Computed values

Within HISS, a threefold-coordinated Si atom with one dangling bond and three O neighbours, near the interface between SiO₂ and Si(001) (3.1 Å into the amorphous SiO2 from interface 1, total charge 0, reaction: Si-H → bare Si + H on a nearby anion) (remark: one path at one site in one model; the same calculation in HSE06 missed its lab check) is found to have a forward barrier of 3.87 eV, a reverse barrier of 1.21 eV and a reaction energy (final less initial state) of 2.67 eV.
a C3≡Si• dangling bond near the SiO₂/4H-SiC(11̄00) interface (0.2 Å into the 4H-SiC from interface 1, total charge 0, reaction: Si• + H2O → Si-OH + H) was studied in r2SCAN+rVV10 (remark: one path at one site in one model; not checked against measurements), where its forward barrier equals 1.03 eV.
a regular Ge-O bond near the interface of GeO2 on Ge(001) (1.4 Å into the amorphous GeO2 from interface 1, total charge 0, reaction: Ge-O + H2 → Ge-H + H-O) was studied in r2SCAN meta-GGA (remark: one path at one site in one model; may include a change elsewhere in the stack; not checked against measurements), where its forward barrier equals 1.52 eV, its reverse barrier equals 1.71 eV and its reaction energy (final less initial state) equals -0.18 eV.
Within HSE06 hybrid DFT, a Si dangling bond (backed by two Si and one Ge, a model of the Pb1 centre) near the interface of SiO₂/Si₀.₇₅Ge₀.₂₅(001) strained to Si (1.0 Å into the Si0.75Ge0.25 from interface 1, total charge 0, reaction: Si• + H2S → Si-SH + H) (remark: one path at one site in one model; the bonds that change differ from those named; an end point may not be fully relaxed; not checked against measurements) is found to have a forward barrier of 1.63 eV, a reverse barrier of 0.15 eV and a reaction energy (final less initial state) of 1.48 eV.